Computed values

When Ni3N in P-6m2, No. 187 is calculated with DFT (r2SCAN), the stiffness matrix element C12 is 146.2 GPa, the stiffness matrix element C13 is 130.9 GPa, the stiffness matrix element C33 is 372.2 GPa, the stiffness matrix element C44 is 62.44 GPa, the largest local spin magnetic moment μ_spin is 0.755 Bohr magnetons and the Poisson's ratio (Voigt–Reuss–Hill average) is 0.319.
When FeCo2Sb in I4/mmm, No. 139 is calculated with DFT-PBEsol, the stiffness matrix element C12 is 111.3 GPa, the stiffness matrix element C13 is 169.4 GPa, the stiffness matrix element C33 is 253.3 GPa, the stiffness matrix element C44 is 78.92 GPa, the largest local spin magnetic moment μ_spin is 2.713 Bohr magnetons and the Poisson's ratio (Voigt–Reuss–Hill average) is 0.348.
When HfCo2Au in P4/mmm, No. 123 is calculated with DFT-PBEsol, the stiffness matrix element C12 is 140.4 GPa, the stiffness matrix element C13 is 157.1 GPa, the stiffness matrix element C33 is 295.5 GPa, the stiffness matrix element C44 is 137.8 GPa, the largest local spin magnetic moment μ_spin is 0.555 Bohr magnetons and the Poisson's ratio (Voigt–Reuss–Hill average) is 0.272.
When Tb2B in R-3m, No. 166 is calculated with DFT-PBEsol, the stiffness matrix element C12 is 33.41 GPa, the stiffness matrix element C13 is 21.73 GPa, the stiffness matrix element C33 is 47.63 GPa, the stiffness matrix element C44 is 17.84 GPa, the largest local spin magnetic moment μ_spin is 6.027 Bohr magnetons and the Poisson's ratio (Voigt–Reuss–Hill average) is 0.335.
We ran DFT (r2SCAN) on MnRhTe in F-43m and found that its stiffness matrix element C12 is 98.48 GPa, its stiffness matrix element C44 is 33.95 GPa, its largest local spin magnetic moment μ_spin is 4.146 Bohr magnetons, its Poisson's ratio (Voigt–Reuss–Hill average) is 0.382, its speed of sound (longitudinal, polycrystalline) is 4.316 km s⁻¹ and its transverse elastic wave velocity in the polycrystal is 1.884 km s⁻¹.
When NbMnGa in I4mm, No. 107 is calculated with DFT (r2SCAN) (remark: doubtful: it relaxed to a cell whose proportions differ from the given one's by over 8%), the stiffness matrix element C12 is 89.95 GPa, the stiffness matrix element C13 is 105.0 GPa, the stiffness matrix element C33 is 194.2 GPa, the stiffness matrix element C44 is 63.33 GPa, the largest local spin magnetic moment μ_spin is 2.967 Bohr magnetons and the Poisson's ratio (Voigt–Reuss–Hill average) is 0.307.
We ran DFT-PBEsol on Sc2HfMn in P4/mmm, No. 123 and found that its stiffness matrix element C12 is 67.89 GPa, its stiffness matrix element C13 is 67.06 GPa, its stiffness matrix element C33 is 82.06 GPa, its stiffness matrix element C44 is 46.30 GPa, its largest local spin magnetic moment μ_spin is 1.774 Bohr magnetons and its Poisson's ratio (Voigt–Reuss–Hill average) is 0.335.
We ran DFT-PBEsol on PdNi2In in P4/mmm, No. 123 and found that its stiffness matrix element C12 is 151.0 GPa, its stiffness matrix element C13 is 149.3 GPa, its stiffness matrix element C33 is 207.2 GPa, its stiffness matrix element C44 is 98.37 GPa, its largest local spin magnetic moment μ_spin is 0.289 Bohr magnetons and its Poisson's ratio (Voigt–Reuss–Hill average) is 0.334.